compound & space group & system & method & average DOS within approximately ±0.4 eV of the Fermi level [states/eV per atom] \\
\hline
ordered TaMoS₁.₅Se₂.₅ & P3m1 & Ta(Mo)⁰ (site 2 of 2), 36-atom supercell & rVV10 & 0.502 \\
La-Ag-Al compound LaAg₂Al₂ & P4/nmm & - & r2SCAN-L & 0.609 \\